SevenNet-l3i5 (machine-learned potential) predicts that NaLiNbSe$_2$ (No. 156) (remark: doubtful: it includes the strain energy of another functional's geometry) has an energy of formation of -0.65 eV per atom. PBEsol gives HgZn4S5 (R3m) a mean electron mass of 0.12 electron masses. As measured, NiRh2Sn (Fm-3m) has a = 6.136 Å (L2_1 Heusler, 293 K). PBE gives NiRh$_2$Sn (No. 225) a density of 10.70 g/cm³, a mean distance to the nearest neighbour of 2.683 Å, a lattice constant a of 6.196 Å and a mean distance from the Ni site to its 8 nearest neighbours of 2.683 Å. PBEsol predicts that Co$_2$Pt$_3$Ni (No. 12) (-1.5% biaxial strain in (001), no Poisson relaxation) has a density of states within about 0.2 eV of the Fermi level of 1.055 states/eV per atom, a spin polarisation near the Fermi level of -62.21 %, a largest spin moment on one atom of 1.833 μB, an energy relative to the unstrained cell of 11.21 meV/atom and a mean in-plane stress, positive in tension of -9.503 GPa. PBE+D3(BJ) gives Sn$_4$S$_3$Se$_5$ (No. 156) (at the lattice parameters of Mo$_4$S$_3$Se$_5$) (remark: doubtful) a density of states within about 0.4 eV of the Fermi level of 0.560 states/eV per atom. r2SCAN predicts that FePdNi2 (R3m) (-3% uniaxial strain along [0001], other dimensions held) has a net moment of 1.19 μB per atom. PBE predicts that SrPbHf$_2$O$_6$ (No. 123) (remark: doubtful) has a hole mass (harmonic mean over directions) of 1.555 m_e. r2SCAN predicts that GeSi$_7$C$_8$ (No. 156) (remark: without LO-TO splitting) has a top optical phonon of 954 cm⁻¹. MACE-MPA-0 (machine-learned potential) gives Sn13Si3 (P3m1) (remark: without LO-TO splitting) a top optical phonon of 316 cm⁻¹. LDA gives BiGa2N3 (P3m1) a density of 8.037 g/cm³, a mean distance to the nearest neighbour of 2.025 Å, a lattice constant a of 3.255 Å, a lattice constant c of 17.59 Å and a mean distance from the Bi site to its 4 nearest neighbours of 2.322 Å. EAM (force field) predicts that FeCo$_7$ (No. 35) has a lowest optical phonon at the zone centre (negative if imaginary) of 121.6 cm⁻¹. Measurements on BaF2 (Fm-3m) find a static permittivity of 7.33 (fluorite). r2SCAN gives cubic BaF$_2$ a static permittivity of 7.7. PET-MAD-S 1.6 (machine-learned potential) predicts that CaGa$_2$P$_2$ (No. 166) has an energy of formation of -0.81 eV per atom. LDA predicts that A15 Ta$_3$Au (+1.5% biaxial strain in (001), no Poisson relaxation) has a density of states within about 0.2 eV of the Fermi level of 1.388 states/eV per atom, an energy relative to the unstrained cell of 13.55 meV/atom and a mean in-plane stress, positive in tension of 8.110 GPa. PBEsol predicts that BaPbZr2O6 (Amm2) has a longest distance from O to its first shell of neighbours of 2.357 Å. GFN1-xTB (tight binding) predicts that B$_6$N$_5$P (No. 8) has a lowest optical phonon at the zone centre (negative if imaginary) of 274.4 cm⁻¹.